Relaxed structures from a DFT study of O on N's site near the interface of SiO2 on Si3N4

They can include metastable forms and reference structures, such as a clean host or a free molecule. Learned potentials proposed many of the starting structures, and made any amorphous part.

A periodic cell (H22N161O151Si194, charge +1), relaxed in HSE06:
528
Lattice="11.3 11.3 0 -11.3 11.3 0 0.0291 0.0511 25.4063" pbc="T T T"
O 6.301 10.146 0.143
Si -4.432 8.633 0.248
Si 6.871 8.635 0.229
O -4.98 10.163 0.157
Si -8.084 9.735 0.31
Si 3.214 9.733 0.306
O -0.829 10.605 0.334
O 10.508 10.589 0.324
O -2.287 5.904 0.361
N 1.802 6.48 0.357
N -0.577 7.878 0.442
O -2.326 17.197 0.388
N 1.795 17.779 0.353
N -0.582 19.166 0.426
Si -1.663 2.263 0.694
Si -1.675 13.587 0.695
O 5.062 5.937 0.805
N -7.103 8.38 0.817
N 4.195 8.364 0.813
O 4.998 17.229 0.794
N 1.678 9.273 0.879
N 1.677 20.57 0.884
O -0.211 2.955 0.951
O -0.229 14.273 0.953
Si -5.182 16.049 1.016
Si 1.157 2.031 1.064
N 3.781 11.145 1.09
N -7.521 11.151 1.096
Si 1.147 13.345 1.064
Si 6.132 16.106 1.082
N -2.995 3.104 1.297
Si 3.473 3.848 1.343
Si -5.793 10.912 1.296
Si 5.509 10.919 1.285
N -3.022 14.44 1.305
Si 3.484 15.142 1.328
Si -1.292 6.622 1.412
Si -1.278 17.918 1.394
N 6.272 12.341 1.624
N -5.041 12.352 1.644
O -8.731 13.849 1.678
O 2.552 13.857 1.681
N -6.198 14.84 1.749
N 5.092 14.819 1.725
N -4.673 7.973 1.833
N 6.619 7.952 1.822
N -2.041 12.217 1.832
N 9.266 12.177 1.822
Si -0.685 11.147 1.885
Si 10.624 11.139 1.882
N -0.095 5.516 2.008
Si 1.519 6.146 1.977
N -0.094 16.82 2.006
Si 1.535 17.446 1.974
Si -3.537 12.914 2.079
Si 7.78 12.906 2.077
N 0.684 0.888 2.216
N 0.668 12.202 2.213
N 2.715 4.975 2.348
N 2.719 16.272 2.341
N -4.187 5.29 2.429
Si -6.266 8.423 2.381
Si 5.014 8.422 2.374
O -4.177 16.572 2.398
Si 1.299 9.205 2.575
Si 1.306 20.5 2.578
Si -5.795 13.461 2.745
Si 5.522 13.463 2.724
Si -3.264 3.902 2.807
N -6.094 10.065 2.811
N 5.208 10.054 2.799
Si -3.237 15.175 2.83
N -2.15 7.116 2.897
H -1.033 9.072 2.945
N -0.323 9.789 2.852
Si -7.547 11.022 2.89
Si 3.756 11.026 2.886
N -2.168 18.376 2.889
N -0.316 21.08 2.852
Si -3.906 6.929 2.955
Si -3.892 18.32 2.975
H -1.029 20.37 2.951
N 1.473 7.555 3.085
N 1.468 18.85 3.085
N -4.239 13.891 3.42
N 7.077 13.852 3.412
Si -0.324 4.622 3.46
H 3.584 6.924 3.477
N -8.918 10.188 3.515
N 2.383 10.191 3.509
Si -0.303 15.927 3.458
H 3.634 18.179 3.466
N -6.997 12.575 3.641
N 4.309 12.568 3.63
N 0.873 3.425 3.738
N -1.81 3.85 3.743
N -6.9 7.494 3.691
N 4.403 7.475 3.68
N 0.877 14.727 3.74
N -1.801 15.16 3.741
Si 0.704 1.693 3.831
Si 0.708 12.995 3.831
Si 2.386 15.54 3.849
Si 2.37 4.243 3.857
H -1.572 1.883 4.112
H -1.581 13.151 4.091
N -0.84 1.275 4.442
Si -1.65 6.719 4.533
N -0.835 12.582 4.451
Si -1.651 18 4.541
N -0.144 5.999 4.644
N -4.479 7.384 4.578
N 6.806 7.358 4.567
N -0.144 17.297 4.641
N 2.41 5.671 4.735
Si 1.334 6.922 4.732
N 2.408 16.964 4.733
Si 1.348 18.223 4.73
N -9.345 12.439 4.903
N 1.959 12.442 4.898
N 3.424 3.525 4.995
N 3.431 14.824 4.992
N -2.869 5.557 5.105
Si -9.411 10.714 5.104
Si 1.891 10.717 5.101
Si -7.788 13.162 5.117
Si 3.525 13.161 5.105
N -2.899 16.837 5.076
Si -6.059 7.207 5.16
Si 5.215 7.196 5.164
H -3.89 13.762 5.224
H 7.416 13.761 5.201
Si -2.276 4.025 5.461
Si -2.274 15.321 5.476
N 0.325 10.41 5.671
N 0.321 21.703 5.668
N -2.039 7.778 5.843
Si -1.019 11.602 5.782
Si 10.278 11.599 5.775
N -2.055 19.059 5.839
Si -3.519 6.85 5.919
Si -3.526 18.13 5.922
Si 3.297 4.986 5.966
N 4.865 5.653 6.012
N -3.234 14.008 5.968
N 8.062 14.01 5.958
Si 3.307 16.287 5.962
N 4.866 16.963 6.015
N 1.853 7.695 6.216
N -8.231 10.137 6.237
N 3.069 10.139 6.235
N 1.855 18.994 6.216
N -2.384 10.678 6.27
N 8.916 10.666 6.264
H -0.472 5.021 6.381
H -5.75 10.668 6.419
H 5.547 10.661 6.42
H -0.475 16.337 6.396
N 5.057 8.267 6.545
N -6.239 8.273 6.553
N -1.139 4.313 6.661
N -7.127 12.828 6.683
N 4.176 12.828 6.678
N -1.157 15.646 6.679
Si -7.946 8.518 6.8
Si 3.346 8.522 6.801
Si -2.01 9.081 6.893
Si -2.012 20.375 6.892
Si -7.022 11.124 6.97
Si 4.277 11.128 6.969
N -0.576 0.839 7.312
N -0.571 12.147 7.315
N 2.279 5.165 7.374
N -4.301 6.551 7.392
Si 0.351 10.635 7.381
N 2.281 16.464 7.369
Si -5.516 16.559 7.432
Si 5.791 16.567 7.429
N -4.308 17.844 7.387
Si 0.346 21.928 7.377
Si 7.467 13.784 7.548
Si -3.833 13.781 7.563
N -5.239 14.835 7.645
N 6.061 14.838 7.644
Si 1.828 6.788 7.747
N 7.687 9.149 7.724
N -3.61 9.157 7.732
Si -3.323 10.891 7.747
Si 7.975 10.888 7.741
Si 1.833 18.085 7.746
Si 6.32 8.129 7.849
Si -4.975 8.13 7.85
N -0.545 9.279 7.946
N -4.508 12.166 7.914
N 6.792 12.163 7.907
N -0.548 20.567 7.94
N -9.675 11.499 8.132
N 1.63 11.507 8.135
Si -6.627 13.839 8.088
Si 4.676 13.843 8.084
Si -1.05 3.789 8.248
N 0.583 3.149 8.264
N 3.167 7.685 8.323
N 0.58 14.459 8.258
Si -1.051 15.097 8.261
N 3.168 18.985 8.325
Si 0.527 1.485 8.406
Si 0.531 12.793 8.407
N -2.373 2.706 8.501
N -2.372 14.01 8.507
Si 1.953 4.056 8.631
Si 1.956 15.36 8.629
N -7.091 10.839 8.694
N 4.21 10.838 8.693
N 4.9 5.536 8.845
N 4.904 16.837 8.845
N 0.582 6.946 8.939
N -8.036 14.383 8.877
N 3.262 14.379 8.873
N 0.582 18.24 8.936
N -2.424 11.158 9.183
N 8.873 11.151 9.177
Si -5.642 11.664 9.234
Si 5.66 11.665 9.229
Si 0.236 8.6 9.298
Si 0.236 19.894 9.296
Si 4.297 7.01 9.441
Si -8.714 10.964 9.427
Si 2.589 10.967 9.429
Si 4.302 18.31 9.44
N -5.68 8.142 9.46
N 5.618 8.138 9.456
N -1.079 4.852 9.591
Si 9.405 12.747 9.574
Si -1.889 12.751 9.581
N -1.081 16.157 9.603
H -6.036 16.273 9.604
H 5.277 16.278 9.603
N -6.21 13.152 9.703
N 5.092 13.153 9.699
N 1.688 9.545 9.856
N 1.685 20.842 9.854
N -0.215 1.254 9.961
N -0.209 12.565 9.965
H -1.925 4.823 10.141
N 1.707 4.827 10.16
Si 0.245 5.736 10.204
H -1.91 16.101 10.174
N 1.711 16.127 10.16
Si 0.25 17.037 10.207
N -4.832 10.643 10.289
N 6.466 10.64 10.284
Si -7.741 13.591 10.413
Si 3.563 13.592 10.411
Si -3.249 11.176 10.674
Si 8.051 11.17 10.67
N -8.898 12.289 10.656
N 2.406 12.29 10.66
Si -5.426 9.133 10.841
Si 5.871 9.133 10.838
N -0.395 8.678 10.887
N -0.396 19.973 10.885
N 3.864 6.486 11.028
H -2.5 7.037 11.037
N -2.858 12.872 10.973
N 8.439 12.866 10.968
N 3.867 17.788 11.029
H -2.498 18.328 11.039
Si 2.926 5.016 11.347
Si 2.931 16.318 11.347
Si 0.647 0.85 11.365
Si 0.651 12.154 11.368
Si 1.175 9.207 11.458
Si 1.174 20.504 11.457
N -7.633 14.771 11.705
N 3.671 14.772 11.703
N -0.13 6.251 11.837
Si -1.327 7.536 11.767
N -0.126 17.549 11.84
Si -1.326 18.831 11.768
O -4.242 8.742 11.913
O 7.055 8.739 11.91
N -6.821 9.165 11.906
N 4.476 9.164 11.903
N -2.59 10.755 12.225
N 8.71 10.75 12.221
Si -7.53 7.632 12.312
Si 3.767 7.631 12.312
N -10.349 10.669 12.264
N 0.953 10.672 12.266
N 2.041 8.011 12.39
N 2.043 19.311 12.39
Si -2.214 12.467 12.486
Si 9.084 12.463 12.48
N -0.512 1.586 12.584
N -0.51 12.889 12.588
O 2.234 5.415 12.773
O 2.238 16.715 12.773
Si 1.155 6.615 12.93
O -5.699 16.035 12.931
O 5.604 16.036 12.933
Si 1.16 17.914 12.932
Si -3.854 9.934 12.995
Si 7.445 9.931 12.992
N -5.204 11.058 13.022
N 6.096 11.055 13.018
Si 4.53 14.83 13.249
N -1.688 8.163 13.317
Si -6.678 10.237 13.306
Si 4.62 10.235 13.303
Si -6.774 14.83 13.25
N -1.689 19.46 13.316
H -1.116 8.975 13.52
O -8.028 11.116 13.5
O 3.273 11.116 13.5
H -1.117 20.273 13.519
O -5.89 13.536 13.58
O 5.411 13.534 13.576
N -6.64 7.052 13.747
N 4.659 7.05 13.746
O -3.258 12.939 13.66
O 8.042 12.935 13.656
Si -9.587 10.742 13.784
Si 1.713 10.743 13.786
Si -5.288 5.96 13.911
O -3.842 6.752 13.888
Si -4.787 12.442 13.944
Si 6.513 12.44 13.941
Si -5.29 17.258 13.91
O -3.844 18.049 13.887
Si 0.117 1.878 14.126
Si 0.119 13.179 14.129
O 1.173 3.088 14.198
O 1.178 14.387 14.199
O 0.843 6.887 14.508
Si -2.886 7.94 14.517
O 0.846 18.186 14.509
Si -2.887 19.237 14.516
O 3.593 3.728 14.604
N -3.725 9.441 14.643
N 7.573 9.438 14.64
O -10.358 11.87 14.606
O 0.943 11.87 14.609
O 3.597 15.026 14.604
O 1.525 9.426 14.668
O 1.524 20.726 14.668
N -6.443 9.546 14.889
N 4.856 9.544 14.886
O -1.052 2.134 15.187
Si -6.774 7.919 15.237
Si 4.524 7.917 15.236
O -1.048 13.438 15.191
O -5.099 5.163 15.32
O -5.101 16.46 15.318
Si 2.24 3.293 15.415
Si 2.244 14.591 15.416
Si 1.539 8.024 15.452
O -4.901 11.831 15.457
O 6.398 11.828 15.453
Si 1.541 19.325 15.452
Si -5.008 10.193 15.623
Si 6.29 10.191 15.619
O 3.057 7.629 15.823
O 3.058 18.932 15.825
O -2.184 7.763 15.958
O -2.185 19.06 15.956
O -8.881 13.182 16.246
O 2.423 13.18 16.248
O -5.659 7.402 16.322
O 5.64 7.399 16.32
O 1.534 4.374 16.45
O 1.537 15.672 16.449
Si -4.962 5.972 16.708
Si -4.963 17.27 16.706
Si -1.057 1.984 16.788
O -0.787 5.809 16.838
Si -1.052 13.283 16.792
O -0.789 17.102 16.835
O 0.833 8.248 16.878
O 0.832 19.547 16.877
Si -1.997 6.797 17.236
O -5.137 9.971 17.235
O 6.157 9.97 17.231
O -2.538 12.843 17.171
O 8.757 12.846 17.166
Si -1.997 18.092 17.233
O 0.091 0.969 17.272
O -3.471 6.103 17.331
O 0.095 12.265 17.272
O -3.472 17.399 17.329
Si 0.214 4.668 17.39
Si -9.604 12.203 17.374
Si 1.7 12.201 17.375
Si 0.218 15.967 17.389
O -0.722 3.372 17.5
O -9.328 10.581 17.486
O 1.977 10.58 17.489
O -0.715 14.669 17.508
O -5.82 16.431 17.745
O 5.48 16.432 17.745
Si 1.228 9.256 18.097
Si 1.226 20.557 18.096
O -6.605 14.097 18.386
O 4.692 14.101 18.391
Si 7.98 13.09 18.548
Si -5.454 10.773 18.613
Si 5.841 10.774 18.608
Si -3.316 13.089 18.552
O -4.012 14.551 18.592
O 7.284 14.551 18.595
O -1.643 7.521 18.657
O -0.196 9.697 18.738
O -4.45 12 18.714
O 6.849 11.998 18.709
O -9.024 12.874 18.732
O 2.274 12.876 18.734
Si -5.485 15.213 18.734
Si 5.813 15.217 18.739
O -1.642 18.815 18.654
O -0.2 20.996 18.735
O -6.907 11.466 18.759
O 4.391 11.469 18.759
O 0.597 5.072 18.893
O 0.602 16.378 18.889
Si -7.461 12.943 19.133
Si 3.837 12.946 19.136
O 2.105 8.403 19.191
O 2.103 19.707 19.191
Si -1.317 8.85 19.545
Si -1.319 20.146 19.54
O -2.244 12.808 19.72
O 9.054 12.802 19.713
O -2.729 9.588 19.783
O 8.567 9.58 19.776
O -5.256 9.84 19.929
O 6.039 9.837 19.923
O 3.846 6.568 20.216
O -5.547 15.928 20.176
O 5.752 15.936 20.178
O 3.843 17.874 20.216
Si 0.743 4.965 20.491
Si 2.509 7.47 20.471
Si 0.748 16.27 20.488
Si 2.509 18.776 20.472
O 1.845 3.809 20.735
O -7.372 13.405 20.678
O 3.925 13.405 20.682
O 1.844 15.11 20.737
Si 7.371 9.849 20.846
O 1.32 6.436 20.91
Si -3.926 9.848 20.857
O 1.318 17.741 20.91
Si 4.845 5.609 21.077
O -0.694 8.752 21.055
Si 4.846 16.92 21.081
O -0.698 20.046 21.051
Si -2.33 12.293 21.248
Si 8.968 12.292 21.243
O -0.639 4.545 21.287
O -0.641 15.848 21.277
Si 3.141 3.239 21.51
O -3.632 11.33 21.501
O 7.665 11.326 21.494
Si 3.143 14.545 21.513
O -1.061 11.368 21.625
O 10.233 11.362 21.616
O 2.875 8.45 21.722
O 2.868 19.759 21.722
O -2.333 2.406 22.038
O 4.003 4.539 21.962
O -5.507 6.54 21.988
O 5.8 6.523 21.988
O -4.031 8.718 22.014
O 7.264 8.716 22.005
O -2.334 13.711 22.044
O 4.001 15.846 21.96
Si -0.462 9.96 22.139
Si -0.469 21.256 22.134
O -10.195 10.264 22.379
O 1.117 10.261 22.375
Si -1.246 14.854 22.442
Si -1.257 3.554 22.454
O -8.631 13.764 22.823
O 2.672 13.772 22.829
Si -4.489 7.412 22.876
Si 6.812 7.41 22.862
O -0.014 2.691 23.002
Si -9.119 9.21 22.964
Si 2.186 9.203 22.962
O -0.009 13.99 22.993
O -3.212 6.496 23.286
O -3.202 17.802 23.28
O -1.16 9.464 23.507
O -1.184 20.757 23.496
Si 1.409 2.936 23.679
O -1.973 4.335 23.684
Si 1.41 14.252 23.678
O -1.948 15.644 23.685
O 1.465 4.611 23.776
O 1.282 8.141 23.798
O 1.448 15.93 23.756
O 1.27 19.45 23.798
O 3.69 6.54 24.025
O 3.674 17.856 24.017
O -8.091 9.832 24.068
O 3.22 9.821 24.064
Si -2.966 5.368 24.434
N -5.19 7.8 24.396
N 6.122 7.786 24.391
Si -2.943 16.676 24.416
Si 2.544 5.508 24.595
Si 2.541 16.812 24.584
H -1.751 1.835 24.727
H -1.8 13.172 24.728
O 1.508 1.891 24.915
O 1.484 13.205 24.914
O -4.375 4.77 25.022
O -4.353 16.047 25.004
Si -6.592 7.174 25.139
Si 4.717 7.172 25.135
Si -1.344 9.273 25.093
Si -1.338 20.577 25.085
O 3.393 4.263 25.204
O 3.351 15.544 25.188
Si 1.075 7.994 25.386
O -2.858 8.884 25.361
O 8.449 8.89 25.387
Si 1.08 19.296 25.387
